## SiC3 in Imm2, +3% uniaxial deformation along [100], cell otherwise fixed
PW91 results
theoretical smallest direct gap: 1.224 eV

## SnSi2O6 in C2, -1.5% strain applied along the [100] axis
rigid-ion Morse (force field) results
remark: doubtful: it relaxed to a cell whose proportions differ from the given one's by over 8%
energy relative to the unstrained cell: 0.458 meV/atom
uniaxial stress, positive in tension: -0.601 GPa

## InAl2N3 in P3m1, +2% uniaxial strain along [11-20]
PET-OMat-S (machine-learned potential) results
energy relative to the unstrained cell: 3.527 meV/atom
uniaxial stress, positive in tension: 4.466 GPa

## ordered In0.5Al1.5O3 in R3
DFT (LDA) results
hole mass (harmonic mean over directions): 2.158 m_e

## ordered Hf0.5Zr0.25Ti0.25O2 in P-42m, biaxial ε∥ = +2.4%, (001) plane
DFT-PBEsol results
remark: doubtful
hole mass (harmonic mean over directions): 2.398 m_e

## InFe3 in Pm-3m, in the Pt3In lattice
PW91 results
density of states within about 0.2 eV of the Fermi level: 0.904 states/eV per atom
mean Fermi velocity: 2.644 10⁵ m/s
spin polarisation near the Fermi level: -49.92 %
largest spin moment on one atom: 2.713 μB

## rock salt scandium monoantimonide
DFT-PBE results
density of states at the Fermi level: 0.174 states/eV per atom
mean Fermi velocity: 6.599 10⁵ m/s

## MoW2Te6, isolated sheet
SCAN results
ionization potential: 4.8 eV